Calculated properties

GGA-PBEsol predicts that Co2Ni3 (101) (I4/mmm) (d_slab = 9.7 Å) has a net moment of 1.10 μB/atom.
GGA-PBEsol predicts that Zr5RuCo4 (110) (P4/mmm) (d_slab = 9.0 Å) has a density of states within about 0.2 eV of the Fermi level of 0.749 states/eV per atom and a largest spin moment on one atom of 0.000 μB.
PET-OMat-S (machine-learned potential) predicts that the (001) surface of MnCo8 (I4/mmm) (6.9 Å film) has a surface energy of 2.53 J/m2.
HSE06 hybrid DFT gives CsLiSeO4 (110) (F-43m) (d_slab = 8.6 Å) a mean distance to the nearest neighbour of 1.871 Å, a distance between the film's outermost nuclei of 8.125 Å and a shortest distance between two atoms of 1.614 Å.
HSE06 hybrid DFT predicts that BaAgTeF (P4/nmm) has a theoretical widest gap near the Fermi level of 2.441 eV and a theoretical gap between filled and empty levels of 2.441 eV.
vdW-DF3-opt2 predicts that Ca-site Sr (SrCa) in CaIr2Sn2 (Cmme) (on 1 of 6 sublattice sites) (remark: doubtful: it includes the strain energy of another functional's geometry) has a substitution energy of -0.13 eV.
GGA-PBEsol predicts that barite-type potassium borofluoride (100) (d_slab = 13.0 Å) has an electron affinity of 0.71 eV.
r²SCAN+D3(BJ) predicts that Nb2MoS5Se (Cm) has a theoretical band gap of 0.00 eV.
GGA-PBEsol predicts that Pd-site Cd (CdPd) (site 1 of 6) in Co4Pd3 (P3m1) (Cd doping level: 16.7%) has a density of states within about 0.4 eV of the Fermi level of 1.023 states/eV per atom, a spin polarisation near the Fermi level of -63.56 %, a net spin moment of the cell of 15.66 μB and a largest spin moment on one atom of 1.991 μB.
r2SCAN meta-GGA gives the (110) surface of MgTaPt2 (P4/mmm) (6.1 Å film) a surface energy of 2.01 J/m2.
HISS+SOC gives a sheet of Bi2S2Te (R-3m) (3 layers) an electron affinity of 5.83 eV.
TPSS gives SnGe (Cm) a theoretical band gap of 0.00 eV.
HSE06 hybrid DFT predicts that a neutral Al vacancy (VAl) (12-fold site) in RhCu2Al4 (Cmmm) (42-atom simulation cell) has a density of states within about 0.4 eV of the Fermi level of 0.214 states/eV per atom.
MACE-MPA-0 (machine-learned potential) gives Bi2OS2 (Cmc21) (remark: doubtful: it relaxed to a cell whose proportions differ from the given one's by over 8%) a volume of 23.7 Å³/atom.
GGA-PBEsol predicts that alpha-cristobalite silicon(IV) oxide (001) (d_slab = 5.3 Å) has an electron affinity of 4.30 eV. As measured, SiO2 (phase not stated) has an electron affinity of 0.9 eV.
rev-vdW-DF2 predicts that SrAuZn2Sn (I4mm) (remark: doubtful: it includes the strain energy of another functional's geometry) has an energy of formation of -0.43 eV/atom.
r2SCAN meta-GGA predicts that a neutral In vacancy (11-fold site) in CaMnIn5 (P4/mmm) (28-atom cell, from the pure elements) has a defect formation energy of 1.15 eV.
r2SCAN meta-GGA predicts that Pt-site Ga (GaPt) in Ru3Pt2 (I4/mmm) (on 1 of 10 sublattice sites) has a density of states within about 0.4 eV of the Fermi level of 1.008 states/eV per atom.
GGA-PBEsol gives Pd2AsSe (P21/c) a theoretical band gap of 0.00 eV.
HSE06 hybrid DFT gives a nanosheet of Sb4SSeTe4 a theoretical widest gap near the Fermi level of 1.125 eV and a theoretical gap between filled and empty levels of 1.125 eV.
WC predicts that In5PAs4 (100) (I4/mmm) (d_slab = 7.9 Å) (remark: doubtful) has a density of states within about 0.2 eV of the Fermi level of 0.487 states/eV per atom.
rMS-RPBEl gives TaPd2Cu (P4/mmm) (remark: doubtful: it includes the strain energy of another functional's geometry) an energy of formation of -0.28 eV/atom.
SOGGA predicts that Ba-site Ca (CaBa) in Ba3W2O9 (R-3c) (on 1 of 6 sublattice sites) has a theoretical widest gap near the Fermi level of 3.612 eV and a theoretical gap between filled and empty levels of 3.612 eV.
TM gives In-site Pb (PbIn) in Mn2InTaO6 (R3) (on 1 of 4 sublattice sites) a net spin moment of the cell of 1 μB and a largest spin moment on one atom of 4.409 μB.
TM predicts that HfPtCuIn (F-43m) has a theoretical band gap of 0.00 eV.
r2SCAN meta-GGA gives YCo2Ge2 (100) (I4/mmm) (d_slab = 3.9 Å) a surface energy of 1.80 J/m2.
HSE06+D3(BJ) gives Te-site Si (SiTe) in Sb2Se2Te (R3m) (on 1 of 7 sublattice sites) (remark: doubtful: it includes the strain energy of another functional's geometry) a substitution energy of 1.86 eV.
r2SCAN meta-GGA gives Ca4Pt3 (R-3m) a density of states within about 0.2 eV of the Fermi level of 0.339 states/eV per atom.
DFT-LDA predicts that Mo-site Ga (GaMo) in molybdic anhydride-II (P21/m) (on 1 of 8 sublattice sites) has a net spin moment of the cell of 1 μB and a largest spin moment on one atom of 0.470 μB.
HISS+SOC gives the (101) surface of La2Hf2O5Se2 (I4/mmm) (4.0 Å film) an ionization energy of 5.70 eV.
HSE06 hybrid DFT predicts that the (110) surface of SnS2 (I-42d) (8.1 Å film) has an ionization energy of 7.33 eV. Experimentally, SnS2 (P-3m1) has an ionisation energy of 6.44 eV (single crystal, 300 K, slight surface contamination, possible band bending, XPS).
MS-B86bl predicts that InGa2P3 (100) (C2/m) (d_slab = 6.0 Å) has an electron affinity of 3.83 eV.